Relaxed structures from a DFT study of Sn at the Σ9 (114)[1-10] symmetric tilt grain boundary in fcc Rh

They can include metastable forms and reference structures, such as a clean host or a free molecule. Learned potentials proposed many of the starting structures, and made any amorphous part.

A periodic cell (Rh215Sn), relaxed in r2SCAN with the first 32 atoms held:
216
Lattice="10.7498 0 0 5.3749 11.4019 0 0 0 24.5042" pbc="T T T"
Rh 3.359 2.843 0.064
Rh 6.047 2.843 0.064
Rh 8.734 2.843 0.064
Rh 11.422 2.843 0.064
Rh 6.047 10.683 0.658
Rh 8.734 10.683 0.658
Rh 11.422 10.683 0.658
Rh 14.109 10.683 0.658
Rh 3.359 6.33 1.08
Rh 6.047 6.33 1.08
Rh 8.734 6.33 1.08
Rh 11.422 6.33 1.08
Rh 2.016 1.375 1.727
Rh 4.703 1.375 1.727
Rh 7.39 1.375 1.727
Rh 10.078 1.375 1.727
Rh 3.359 7.076 22.777
Rh 6.047 7.076 22.777
Rh 8.734 7.076 22.777
Rh 11.422 7.076 22.777
Rh 2.016 0.629 23.424
Rh 4.703 0.629 23.424
Rh 7.39 0.629 23.424
Rh 10.078 0.629 23.424
Rh 4.703 4.982 23.847
Rh 7.39 4.982 23.847
Rh 10.078 4.982 23.847
Rh 12.766 4.982 23.847
Rh 4.703 8.544 24.44
Rh 7.39 8.544 24.44
Rh 10.078 8.544 24.44
Rh 12.766 8.544 24.44
Rh 2.015 4.126 2.223
Rh 4.703 4.123 2.22
Rh 7.39 4.122 2.222
Rh 10.076 4.124 2.22
Rh 6.045 8.624 2.239
Rh 8.734 8.624 2.239
Rh 11.421 8.625 2.234
Rh 14.108 8.625 2.235
Rh 6.049 11.063 3.195
Rh 8.732 11.062 3.195
Rh 11.422 11.062 3.198
Rh 14.109 11.062 3.198
Rh 4.702 6.62 3.371
Rh 7.391 6.621 3.373
Rh 10.079 6.62 3.371
Rh 12.766 6.621 3.376
Rh 3.356 2.268 3.837
Rh 6.046 2.269 3.842
Rh 8.735 2.268 3.842
Rh 11.425 2.268 3.836
Rh 4.713 9.158 4.426
Rh 7.39 9.162 4.44
Rh 10.068 9.158 4.426
Rh 12.765 9.162 4.437
Rh 3.362 4.724 4.649
Rh 6.048 4.729 4.648
Rh 8.732 4.729 4.648
Rh 11.419 4.724 4.648
Rh 2.016 0.378 5.327
Rh 4.7 0.383 5.322
Rh 7.39 0.378 5.33
Rh 10.081 0.383 5.322
Rh 6.047 7.227 5.629
Rh 8.734 7.227 5.629
Rh 11.42 7.227 5.624
Rh 14.11 7.227 5.625
Rh 2.015 2.851 6.124
Rh 4.695 2.867 6.105
Rh 7.39 2.857 6.123
Rh 10.086 2.867 6.106
Rh 6.048 9.878 6.622
Rh 8.732 9.878 6.622
Rh 11.406 9.865 6.596
Rh 14.125 9.865 6.596
Rh 4.703 5.327 6.924
Rh 7.39 5.326 6.925
Rh 10.078 5.327 6.924
Rh 12.765 5.313 6.917
Rh 0.675 0.977 7.595
Rh 3.358 0.976 7.594
Rh 6.022 1.011 7.579
Rh 8.76 1.011 7.578
Rh 4.701 7.938 7.814
Rh 7.391 7.942 7.815
Rh 10.08 7.939 7.814
Rh 12.766 7.915 7.812
Rh 3.363 3.425 8.405
Rh 6.049 3.447 8.411
Rh 8.732 3.447 8.411
Rh 11.418 3.425 8.405
Rh 7.39 10.478 8.885
Rh 10.037 10.477 8.888
Sn 12.766 10.529 8.909
Rh 15.494 10.478 8.888
Rh 3.357 6.025 9.054
Rh 6.043 6.045 9.057
Rh 8.738 6.045 9.056
Rh 11.424 6.025 9.054
Rh 2.016 1.575 10.03
Rh 4.702 1.573 10.025
Rh 10.08 1.572 10.026
Rh 11.395 8.438 10.033
Rh 14.138 8.437 10.033
Rh 6.052 8.473 10.03
Rh 8.731 8.473 10.03
Rh 7.391 1.659 10.086
Rh 4.705 4.318 10.525
Rh 7.391 4.349 10.538
Rh 10.077 4.318 10.525
Rh 12.766 4.313 10.522
Rh 11.395 10.74 11.239
Rh 14.137 10.739 11.24
Rh 6.05 10.772 11.19
Rh 8.732 10.772 11.19
Rh 3.357 6.394 11.606
Rh 6.045 6.412 11.602
Rh 8.734 6.412 11.602
Rh 11.422 6.395 11.606
Rh 3.359 2.863 12.196
Rh 6.046 2.865 12.202
Rh 8.733 2.865 12.202
Rh 11.421 2.863 12.196
Rh 4.698 8.537 12.343
Rh 7.39 8.549 12.333
Rh 10.082 8.537 12.342
Rh 12.765 8.535 12.337
Rh 2.015 0.726 12.92
Rh 4.695 0.734 12.926
Rh 7.39 0.726 12.919
Rh 10.084 0.735 12.926
Rh 4.705 5.072 13.345
Rh 7.39 5.077 13.345
Rh 10.075 5.072 13.345
Rh 12.765 5.073 13.35
Rh 6.046 10.032 13.982
Rh 8.733 10.031 13.982
Rh 11.422 10.03 13.988
Rh 14.107 10.03 13.988
Rh 2.015 2.78 14.503
Rh 4.701 2.782 14.505
Rh 7.39 2.782 14.505
Rh 10.08 2.782 14.505
Rh 6.048 7.28 14.491
Rh 8.733 7.279 14.491
Rh 11.422 7.282 14.492
Rh 14.109 7.282 14.492
Rh 2.015 0.342 15.457
Rh 4.703 0.342 15.46
Rh 7.39 0.343 15.459
Rh 10.078 0.342 15.46
Rh 3.358 4.784 15.636
Rh 6.046 4.781 15.637
Rh 8.735 4.781 15.637
Rh 11.422 4.783 15.637
Rh 4.705 9.137 16.101
Rh 7.391 9.137 16.102
Rh 10.077 9.138 16.101
Rh 12.766 9.138 16.109
Rh 3.358 2.238 16.705
Rh 6.046 2.239 16.705
Rh 8.734 2.238 16.705
Rh 11.422 2.238 16.705
Rh 4.702 6.679 16.911
Rh 7.389 6.679 16.912
Rh 10.076 6.679 16.911
Rh 12.764 6.679 16.912
Rh 6.046 11.024 17.586
Rh 8.733 11.024 17.586
Rh 11.42 11.024 17.587
Rh 14.108 11.024 17.586
Rh 2.016 4.18 17.886
Rh 4.703 4.18 17.886
Rh 7.39 4.18 17.886
Rh 10.078 4.18 17.887
Rh 6.047 8.553 18.383
Rh 8.734 8.553 18.384
Rh 11.421 8.553 18.383
Rh 14.109 8.553 18.383
Rh 2.015 1.523 18.885
Rh 4.702 1.523 18.885
Rh 7.39 1.523 18.885
Rh 10.077 1.523 18.885
Rh 3.36 6.081 19.183
Rh 6.047 6.081 19.183
Rh 8.734 6.081 19.183
Rh 11.421 6.082 19.183
Rh 7.391 10.426 19.859
Rh 10.078 10.426 19.859
Rh 12.765 10.426 19.859
Rh 15.453 10.426 19.859
Rh 3.358 3.465 20.065
Rh 6.046 3.464 20.065
Rh 8.733 3.464 20.065
Rh 11.421 3.464 20.065
Rh 4.701 7.969 20.664
Rh 7.389 7.969 20.664
Rh 10.076 7.969 20.664
Rh 12.764 7.969 20.664
Rh 0.671 0.92 21.134
Rh 3.358 0.92 21.134
Rh 6.046 0.92 21.134
Rh 8.733 0.92 21.134
Rh 4.703 5.361 21.31
Rh 7.39 5.361 21.31
Rh 10.077 5.361 21.31
Rh 12.765 5.361 21.31
Rh 2.015 2.923 22.267
Rh 4.702 2.923 22.267
Rh 7.39 2.923 22.267
Rh 10.077 2.923 22.267
Rh 6.045 9.823 22.283
Rh 8.734 9.823 22.284
Rh 11.42 9.823 22.283
Rh 14.108 9.823 22.284

A periodic cell (Rh215Sn), relaxed in r2SCAN with the first 32 atoms held:
216
Lattice="10.7498 0 0 5.3749 11.4019 0 0 0 24.5042" pbc="T T T"
Rh 3.359 2.843 0.064
Rh 6.047 2.843 0.064
Rh 8.734 2.843 0.064
Rh 11.422 2.843 0.064
Rh 6.047 10.683 0.658
Rh 8.734 10.683 0.658
Rh 11.422 10.683 0.658
Rh 14.109 10.683 0.658
Rh 3.359 6.33 1.08
Rh 6.047 6.33 1.08
Rh 8.734 6.33 1.08
Rh 11.422 6.33 1.08
Rh 2.016 1.375 1.727
Rh 4.703 1.375 1.727
Rh 7.39 1.375 1.727
Rh 10.078 1.375 1.727
Rh 3.359 7.076 22.777
Rh 6.047 7.076 22.777
Rh 8.734 7.076 22.777
Rh 11.422 7.076 22.777
Rh 2.016 0.629 23.424
Rh 4.703 0.629 23.424
Rh 7.39 0.629 23.424
Rh 10.078 0.629 23.424
Rh 4.703 4.982 23.847
Rh 7.39 4.982 23.847
Rh 10.078 4.982 23.847
Rh 12.766 4.982 23.847
Rh 4.703 8.544 24.44
Rh 7.39 8.544 24.44
Rh 10.078 8.544 24.44
Rh 12.766 8.544 24.44
Rh 2.014 4.123 2.223
Rh 4.702 4.124 2.221
Rh 7.389 4.123 2.222
Rh 10.077 4.123 2.222
Rh 6.045 8.624 2.237
Rh 8.734 8.626 2.237
Rh 11.42 8.627 2.239
Rh 14.107 8.626 2.237
Rh 6.047 11.063 3.192
Rh 8.735 11.061 3.195
Rh 11.422 11.063 3.197
Rh 14.108 11.062 3.195
Rh 4.702 6.625 3.373
Rh 7.391 6.624 3.373
Rh 10.078 6.624 3.367
Rh 12.764 6.624 3.367
Rh 3.36 2.268 3.838
Rh 6.047 2.27 3.838
Rh 8.733 2.268 3.838
Rh 11.422 2.273 3.837
Rh 4.705 9.17 4.44
Rh 7.388 9.17 4.439
Rh 10.076 9.167 4.444
Rh 12.766 9.167 4.445
Rh 3.36 4.724 4.638
Rh 6.046 4.727 4.649
Rh 8.732 4.723 4.639
Rh 11.421 4.729 4.65
Rh 2.012 0.381 5.316
Rh 4.703 0.381 5.324
Rh 7.39 0.381 5.324
Rh 10.081 0.382 5.316
Rh 6.047 7.224 5.62
Rh 8.724 7.219 5.607
Rh 11.422 7.226 5.623
Rh 14.119 7.219 5.607
Rh 2.018 2.856 6.118
Rh 4.705 2.858 6.117
Rh 7.389 2.858 6.117
Rh 10.075 2.856 6.118
Rh 6.046 9.882 6.625
Rh 8.728 9.887 6.621
Rh 11.421 9.879 6.63
Rh 14.115 9.887 6.621
Rh 4.701 5.327 6.923
Rh 7.392 5.327 6.923
Rh 10.075 5.329 6.917
Rh 12.768 5.329 6.917
Rh 0.672 0.986 7.588
Rh 3.345 1.001 7.571
Rh 6.047 0.987 7.592
Rh 8.749 1.001 7.571
Rh 4.704 7.941 7.804
Rh 7.389 7.941 7.804
Rh 10.051 7.933 7.781
Rh 12.792 7.933 7.782
Rh 3.361 3.446 8.401
Rh 6.047 3.44 8.402
Rh 8.733 3.446 8.401
Rh 11.422 3.426 8.397
Rh 7.387 10.498 8.873
Rh 10.05 10.53 8.859
Rh 12.792 10.529 8.858
Rh 15.455 10.497 8.872
Rh 11.422 6.001 9.046
Rh 3.359 6.048 9.062
Rh 6.047 6.041 9.055
Rh 8.734 6.048 9.062
Rh 2.015 1.587 10.02
Rh 4.7 1.596 10.018
Rh 7.396 1.596 10.017
Rh 10.081 1.587 10.02
Rh 6.047 8.478 10.015
Rh 8.681 8.495 10.027
Sn 11.421 8.486 10.034
Rh 14.163 8.494 10.027
Rh 4.706 4.319 10.526
Rh 7.388 4.319 10.526
Rh 10.076 4.311 10.527
Rh 12.767 4.31 10.527
Rh 6.046 10.783 11.168
Rh 8.737 10.791 11.175
Rh 14.106 10.791 11.175
Rh 11.422 10.884 11.153
Rh 3.36 6.404 11.599
Rh 6.046 6.413 11.596
Rh 8.732 6.404 11.598
Rh 11.421 6.352 11.621
Rh 6.046 2.849 12.198
Rh 3.361 2.854 12.198
Rh 8.732 2.854 12.198
Rh 11.421 2.855 12.199
Rh 4.703 8.548 12.336
Rh 7.389 8.547 12.336
Rh 10.055 8.538 12.352
Rh 12.786 8.539 12.351
Rh 2.013 0.716 12.917
Rh 4.694 0.718 12.945
Rh 7.398 0.718 12.945
Rh 10.079 0.715 12.917
Rh 4.706 5.073 13.343
Rh 7.388 5.073 13.343
Rh 10.062 5.067 13.367
Rh 12.781 5.067 13.367
Rh 6.046 10.026 13.986
Rh 8.727 10.03 13.991
Rh 11.421 10.025 13.974
Rh 14.114 10.03 13.991
Rh 2.016 2.771 14.502
Rh 4.704 2.78 14.504
Rh 7.389 2.78 14.504
Rh 10.078 2.771 14.502
Rh 6.047 7.281 14.483
Rh 8.729 7.269 14.513
Rh 11.422 7.279 14.47
Rh 14.115 7.269 14.514
Rh 2.015 0.339 15.46
Rh 4.704 0.337 15.467
Rh 7.39 0.337 15.466
Rh 10.078 0.338 15.46
Rh 3.361 4.774 15.642
Rh 6.047 4.781 15.636
Rh 8.732 4.774 15.642
Rh 11.422 4.777 15.638
Rh 4.704 9.134 16.105
Rh 7.39 9.134 16.105
Rh 10.08 9.133 16.104
Rh 12.764 9.133 16.104
Rh 3.358 2.236 16.706
Rh 6.047 2.236 16.706
Rh 8.735 2.235 16.706
Rh 11.421 2.235 16.707
Rh 4.702 6.675 16.912
Rh 7.389 6.676 16.911
Rh 10.078 6.676 16.913
Rh 12.763 6.676 16.913
Rh 6.046 11.022 17.588
Rh 8.733 11.021 17.589
Rh 11.421 11.021 17.59
Rh 14.109 11.021 17.589
Rh 2.016 4.176 17.888
Rh 4.703 4.176 17.888
Rh 7.39 4.177 17.888
Rh 10.078 4.176 17.887
Rh 6.047 8.549 18.384
Rh 11.421 8.55 18.386
Rh 14.108 8.55 18.384
Rh 8.735 8.55 18.385
Rh 2.015 1.521 18.886
Rh 4.702 1.521 18.886
Rh 7.39 1.521 18.886
Rh 10.077 1.521 18.886
Rh 3.36 6.079 19.183
Rh 6.047 6.078 19.184
Rh 8.734 6.079 19.183
Rh 11.422 6.079 19.183
Rh 7.39 10.424 19.86
Rh 10.078 10.425 19.861
Rh 12.766 10.425 19.862
Rh 15.454 10.424 19.86
Rh 3.359 3.462 20.067
Rh 6.046 3.462 20.067
Rh 8.733 3.462 20.067
Rh 11.421 3.463 20.066
Rh 4.702 7.967 20.663
Rh 7.389 7.967 20.663
Rh 10.076 7.967 20.664
Rh 12.764 7.967 20.664
Rh 0.671 0.918 21.135
Rh 3.358 0.918 21.135
Rh 6.046 0.919 21.135
Rh 8.734 0.918 21.135
Rh 4.702 5.359 21.311
Rh 7.39 5.359 21.311
Rh 10.077 5.36 21.311
Rh 12.765 5.359 21.311
Rh 2.015 2.922 22.267
Rh 4.702 2.922 22.268
Rh 7.39 2.922 22.267
Rh 10.078 2.922 22.268
Rh 6.045 9.821 22.288
Rh 8.732 9.821 22.284
Rh 11.42 9.822 22.288
Rh 14.108 9.822 22.283

A periodic cell (Rh215Sn), relaxed in r2SCAN with the first 32 atoms held:
216
Lattice="10.7498 0 0 5.3749 11.4019 0 0 0 24.5042" pbc="T T T"
Rh 3.359 2.843 0.064
Rh 6.047 2.843 0.064
Rh 8.734 2.843 0.064
Rh 11.422 2.843 0.064
Rh 6.047 10.683 0.658
Rh 8.734 10.683 0.658
Rh 11.422 10.683 0.658
Rh 14.109 10.683 0.658
Rh 3.359 6.33 1.08
Rh 6.047 6.33 1.08
Rh 8.734 6.33 1.08
Rh 11.422 6.33 1.08
Rh 2.016 1.375 1.727
Rh 4.703 1.375 1.727
Rh 7.39 1.375 1.727
Rh 10.078 1.375 1.727
Rh 3.359 7.076 22.777
Rh 6.047 7.076 22.777
Rh 8.734 7.076 22.777
Rh 11.422 7.076 22.777
Rh 2.016 0.629 23.424
Rh 4.703 0.629 23.424
Rh 7.39 0.629 23.424
Rh 10.078 0.629 23.424
Rh 4.703 4.982 23.847
Rh 7.39 4.982 23.847
Rh 10.078 4.982 23.847
Rh 12.766 4.982 23.847
Rh 4.703 8.544 24.44
Rh 7.39 8.544 24.44
Rh 10.078 8.544 24.44
Rh 12.766 8.544 24.44
Rh 2.014 4.123 2.218
Rh 4.7 4.123 2.23
Rh 7.392 4.123 2.229
Rh 10.078 4.124 2.216
Rh 6.046 8.627 2.237
Rh 8.735 8.626 2.238
Rh 11.421 8.626 2.239
Rh 14.106 8.626 2.238
Rh 6.047 11.065 3.196
Rh 8.736 11.062 3.195
Rh 11.422 11.062 3.197
Rh 14.108 11.062 3.195
Rh 4.705 6.63 3.369
Rh 7.389 6.629 3.369
Rh 10.079 6.623 3.374
Rh 12.764 6.623 3.374
Rh 3.357 2.261 3.844
Rh 6.047 2.266 3.842
Rh 8.736 2.261 3.843
Rh 11.422 2.268 3.842
Rh 4.704 9.164 4.438
Rh 7.389 9.165 4.438
Rh 10.078 9.165 4.443
Rh 12.765 9.165 4.443
Rh 3.373 4.721 4.615
Rh 6.047 4.725 4.636
Rh 8.72 4.721 4.615
Rh 11.421 4.724 4.648
Rh 2.019 0.377 5.321
Rh 4.706 0.385 5.324
Rh 7.388 0.385 5.324
Rh 10.075 0.378 5.321
Rh 6.047 7.227 5.625
Rh 8.732 7.225 5.621
Rh 11.421 7.229 5.636
Rh 14.111 7.225 5.621
Rh 2.015 2.847 6.125
Rh 10.079 2.847 6.124
Rh 4.704 2.855 6.124
Rh 7.391 2.855 6.124
Rh 6.047 9.888 6.62
Rh 8.726 9.897 6.616
Rh 11.422 9.886 6.624
Rh 14.118 9.897 6.616
Rh 4.707 5.324 6.909
Rh 7.387 5.324 6.909
Rh 10.059 5.31 6.885
Rh 12.785 5.309 6.885
Rh 0.672 0.962 7.587
Rh 3.357 0.989 7.597
Rh 6.047 0.982 7.596
Rh 8.737 0.988 7.597
Rh 4.704 7.946 7.804
Rh 7.39 7.946 7.804
Rh 10.051 7.971 7.803
Rh 12.792 7.97 7.803
Rh 3.357 3.444 8.409
Rh 6.047 3.441 8.41
Rh 8.738 3.444 8.408
Rh 11.422 3.399 8.42
Rh 7.392 10.484 8.876
Rh 10.076 10.492 8.874
Rh 12.767 10.492 8.873
Rh 15.451 10.485 8.876
Rh 3.421 6.036 9.055
Rh 6.047 6.048 9.057
Rh 8.672 6.035 9.055
Sn 11.422 6.061 9.079
Rh 2.018 1.578 10.028
Rh 4.703 1.597 10.017
Rh 7.393 1.597 10.018
Rh 10.078 1.578 10.027
Rh 6.047 8.487 10.013
Rh 8.736 8.482 10.02
Rh 14.108 8.482 10.019
Rh 11.422 8.542 10.05
Rh 4.708 4.327 10.545
Rh 7.387 4.327 10.545
Rh 2.05 4.318 10.562
Rh 10.045 4.318 10.562
Rh 6.047 10.788 11.167
Rh 8.738 10.792 11.168
Rh 11.421 10.841 11.168
Rh 14.105 10.792 11.168
Rh 3.359 6.432 11.61
Rh 6.047 6.43 11.606
Rh 8.734 6.432 11.61
Rh 11.422 6.454 11.675
Rh 3.373 2.837 12.205
Rh 6.046 2.843 12.201
Rh 8.719 2.838 12.205
Rh 11.421 2.85 12.191
Rh 4.704 8.572 12.316
Rh 7.388 8.572 12.317
Rh 10.071 8.58 12.329
Rh 12.771 8.58 12.329
Rh 2.013 0.711 12.922
Rh 4.698 0.711 12.936
Rh 7.395 0.711 12.935
Rh 10.079 0.711 12.921
Rh 4.706 5.072 13.338
Rh 7.388 5.071 13.338
Rh 10.07 5.059 13.342
Rh 12.774 5.059 13.342
Rh 6.046 10.024 13.992
Rh 8.73 10.023 13.997
Rh 11.421 10.022 13.998
Rh 14.112 10.024 13.996
Rh 2.013 2.772 14.5
Rh 4.703 2.777 14.504
Rh 7.391 2.776 14.504
Rh 10.081 2.772 14.5
Rh 6.047 7.277 14.48
Rh 8.738 7.278 14.473
Rh 11.422 7.284 14.519
Rh 14.107 7.279 14.473
Rh 2.015 0.337 15.461
Rh 4.702 0.338 15.465
Rh 7.391 0.338 15.465
Rh 10.079 0.337 15.461
Rh 3.36 4.78 15.633
Rh 6.047 4.781 15.631
Rh 8.734 4.779 15.633
Rh 11.422 4.778 15.63
Rh 4.705 9.132 16.107
Rh 7.39 9.132 16.107
Rh 10.077 9.136 16.111
Rh 12.767 9.136 16.111
Rh 3.359 2.235 16.705
Rh 6.047 2.237 16.705
Rh 8.735 2.235 16.706
Rh 11.422 2.236 16.705
Rh 4.703 6.675 16.909
Rh 7.39 6.675 16.909
Rh 10.076 6.675 16.908
Rh 12.766 6.675 16.908
Rh 6.046 11.021 17.589
Rh 8.733 11.021 17.59
Rh 11.421 11.022 17.591
Rh 14.109 11.021 17.59
Rh 2.016 4.177 17.883
Rh 4.703 4.177 17.883
Rh 7.391 4.177 17.883
Rh 10.078 4.177 17.883
Rh 6.047 8.549 18.385
Rh 8.734 8.549 18.385
Rh 14.109 8.549 18.385
Rh 11.421 8.55 18.387
Rh 2.014 1.522 18.885
Rh 4.702 1.521 18.886
Rh 7.391 1.521 18.886
Rh 10.079 1.522 18.885
Rh 3.359 6.079 19.181
Rh 6.047 6.078 19.181
Rh 8.735 6.079 19.181
Rh 11.422 6.079 19.181
Rh 7.391 10.424 19.861
Rh 10.078 10.424 19.862
Rh 12.766 10.425 19.862
Rh 15.454 10.424 19.861
Rh 3.359 3.464 20.064
Rh 6.046 3.463 20.064
Rh 8.734 3.464 20.064
Rh 11.421 3.464 20.065
Rh 4.702 7.966 20.664
Rh 7.389 7.966 20.664
Rh 10.077 7.967 20.664
Rh 12.764 7.967 20.664
Rh 0.671 0.919 21.135
Rh 3.358 0.919 21.135
Rh 6.046 0.92 21.134
Rh 8.734 0.919 21.135
Rh 4.703 5.36 21.31
Rh 7.39 5.36 21.31
Rh 10.078 5.36 21.31
Rh 12.765 5.36 21.31
Rh 2.015 2.923 22.266
Rh 4.702 2.923 22.266
Rh 7.39 2.923 22.266
Rh 10.077 2.923 22.266
Rh 6.046 9.822 22.285
Rh 8.733 9.822 22.285
Rh 11.421 9.823 22.284
Rh 14.108 9.822 22.285

A slab (Rh215Sn, net moment 2.5 μB), relaxed in r2SCAN with the first 32 atoms held:
216
Lattice="10.7498 0 0 5.3749 11.4019 0 0 0 37.09" pbc="T T F"
Rh 3.36 7.096 17.914
Rh 6.048 7.096 17.914
Rh 8.735 7.096 17.914
Rh 11.423 7.096 17.914
Rh 2.017 0.627 18.522
Rh 4.704 0.627 18.522
Rh 7.391 0.627 18.522
Rh 10.079 0.627 18.522
Rh 4.704 5.004 19.015
Rh 7.391 5.004 19.015
Rh 10.079 5.004 19.015
Rh 12.767 5.004 19.015
Rh 4.704 8.548 19.587
Rh 7.391 8.548 19.587
Rh 10.079 8.548 19.587
Rh 12.767 8.548 19.587
Rh 3.36 2.859 19.709
Rh 6.048 2.859 19.709
Rh 8.735 2.859 19.709
Rh 11.423 2.859 19.709
Rh 6.048 10.693 20.263
Rh 8.735 10.693 20.263
Rh 11.423 10.693 20.263
Rh 14.11 10.693 20.263
Rh 3.36 6.315 20.772
Rh 6.048 6.315 20.772
Rh 8.735 6.315 20.772
Rh 11.423 6.315 20.772
Rh 2.017 1.376 21.355
Rh 4.704 1.376 21.355
Rh 7.391 1.376 21.355
Rh 10.079 1.376 21.355
Sn 11.422 5.863 6.238
Rh 3.41 5.977 6.471
Rh 6.048 5.975 6.508
Rh 8.686 5.978 6.471
Rh 3.37 3.224 7.387
Rh 6.048 3.242 7.389
Rh 8.726 3.224 7.386
Rh 11.423 3.173 7.392
Rh 4.691 7.902 7.704
Rh 7.405 7.903 7.703
Rh 10.076 7.924 7.707
Rh 12.77 7.925 7.707
Rh 2.026 0.862 7.958
Rh 4.708 0.879 7.965
Rh 7.388 0.879 7.965
Rh 10.071 0.861 7.958
Rh 4.69 5.324 8.578
Rh 7.406 5.324 8.578
Rh 10.084 5.322 8.563
Rh 12.761 5.323 8.563
Rh 6.048 9.934 8.889
Rh 8.729 9.942 8.896
Rh 11.423 9.92 8.881
Rh 14.118 9.941 8.897
Rh 2.02 2.857 9.568
Rh 4.705 2.858 9.576
Rh 7.392 2.858 9.576
Rh 10.076 2.856 9.568
Rh 6.048 7.315 9.89
Rh 8.741 7.311 9.892
Rh 11.423 7.314 9.883
Rh 14.105 7.311 9.892
Rh 2.021 0.305 10.42
Rh 4.708 0.313 10.428
Rh 7.389 0.313 10.428
Rh 10.075 0.305 10.42
Rh 3.372 4.77 10.827
Rh 6.048 4.776 10.813
Rh 8.725 4.77 10.826
Rh 11.423 4.78 10.795
Rh 4.706 9.206 11.219
Rh 7.392 9.206 11.219
Rh 10.079 9.209 11.218
Rh 12.768 9.209 11.218
Rh 11.423 2.228 11.744
Rh 3.358 2.221 11.753
Rh 6.048 2.223 11.756
Rh 8.738 2.22 11.753
Rh 4.703 6.694 12.116
Rh 7.393 6.695 12.116
Rh 10.081 6.689 12.116
Rh 12.765 6.689 12.116
Rh 6.048 11.082 12.633
Rh 8.735 11.078 12.638
Rh 11.423 11.079 12.637
Rh 14.111 11.078 12.638
Rh 2.014 4.151 13.039
Rh 4.7 4.154 13.035
Rh 7.397 4.153 13.034
Rh 10.082 4.15 13.039
Rh 6.048 8.591 13.505
Rh 8.736 8.591 13.503
Rh 11.423 8.591 13.505
Rh 14.11 8.59 13.503
Rh 2.015 1.559 13.973
Rh 4.702 1.557 13.977
Rh 7.393 1.557 13.977
Rh 10.08 1.558 13.973
Rh 3.358 6.081 14.351
Rh 6.048 6.08 14.351
Rh 8.737 6.081 14.351
Rh 11.422 6.081 14.352
Rh 7.392 10.461 14.946
Rh 10.079 10.46 14.946
Rh 12.767 10.46 14.946
Rh 15.455 10.46 14.946
Rh 3.362 3.476 15.216
Rh 6.048 3.479 15.209
Rh 8.734 3.476 15.216
Rh 11.423 3.476 15.216
Rh 4.704 7.989 15.783
Rh 7.392 7.988 15.783
Rh 10.079 7.99 15.783
Rh 12.766 7.989 15.783
Rh 0.673 0.946 16.233
Rh 3.361 0.944 16.235
Rh 6.048 0.947 16.233
Rh 8.735 0.944 16.235
Rh 4.704 5.369 16.477
Rh 7.391 5.369 16.477
Rh 10.078 5.369 16.478
Rh 12.766 5.369 16.478
Rh 2.017 2.935 17.416
Rh 4.704 2.936 17.415
Rh 7.393 2.936 17.415
Rh 10.079 2.935 17.416
Rh 6.047 9.839 17.382
Rh 8.735 9.837 17.384
Rh 11.422 9.839 17.381
Rh 14.109 9.837 17.384
Rh 2.016 4.138 21.917
Rh 4.703 4.139 21.918
Rh 7.391 4.139 21.918
Rh 10.078 4.138 21.916
Rh 6.048 8.629 21.876
Rh 8.735 8.629 21.876
Rh 11.423 8.628 21.876
Rh 14.11 8.629 21.876
Rh 6.047 11.061 22.809
Rh 8.735 11.061 22.809
Rh 11.422 11.061 22.809
Rh 14.109 11.062 22.809
Rh 4.704 6.648 23.067
Rh 7.391 6.648 23.067
Rh 10.079 6.647 23.067
Rh 12.766 6.647 23.067
Rh 3.36 2.279 23.474
Rh 6.048 2.279 23.474
Rh 8.735 2.279 23.474
Rh 11.422 2.279 23.474
Rh 4.704 9.169 24.077
Rh 7.391 9.169 24.077
Rh 10.079 9.169 24.077
Rh 12.766 9.169 24.077
Rh 3.36 4.753 24.35
Rh 6.048 4.753 24.351
Rh 8.735 4.753 24.35
Rh 11.423 4.753 24.351
Rh 2.017 0.363 24.935
Rh 4.704 0.363 24.935
Rh 7.391 0.363 24.935
Rh 10.079 0.363 24.935
Rh 6.048 7.27 25.341
Rh 8.735 7.27 25.341
Rh 11.422 7.27 25.341
Rh 14.11 7.27 25.341
Rh 2.016 2.875 25.753
Rh 4.704 2.875 25.753
Rh 7.391 2.875 25.753
Rh 10.079 2.875 25.753
Rh 6.047 9.843 26.273
Rh 8.735 9.843 26.273
Rh 11.422 9.843 26.273
Rh 14.11 9.843 26.273
Rh 4.704 5.375 26.63
Rh 7.391 5.375 26.63
Rh 10.078 5.375 26.63
Rh 12.766 5.375 26.63
Rh 0.673 0.959 27.148
Rh 3.36 0.959 27.148
Rh 6.048 0.959 27.148
Rh 8.735 0.959 27.148
Rh 4.703 7.888 27.569
Rh 7.39 7.888 27.569
Rh 10.078 7.888 27.569
Rh 12.765 7.888 27.569
Rh 3.36 3.464 27.984
Rh 6.047 3.464 27.984
Rh 8.735 3.464 27.984
Rh 11.422 3.464 27.984
Rh 7.392 10.46 28.474
Rh 10.079 10.46 28.474
Rh 12.766 10.46 28.474
Rh 15.454 10.46 28.474
Rh 3.36 6.038 28.925
Rh 6.048 6.038 28.925
Rh 8.735 6.038 28.925
Rh 11.423 6.038 28.925
Rh 2.017 1.623 29.427
Rh 4.705 1.623 29.427
Rh 7.392 1.623 29.427
Rh 10.079 1.623 29.427
Rh 6.048 8.568 29.725
Rh 8.736 8.568 29.725
Rh 11.423 8.569 29.725
Rh 14.11 8.568 29.725
Rh 2.016 4.142 30.102
Rh 4.704 4.142 30.102
Rh 7.391 4.142 30.102
Rh 10.079 4.142 30.102
Rh 6.048 11.108 30.59
Rh 8.735 11.108 30.59
Rh 11.423 11.108 30.59
Rh 14.11 11.108 30.59
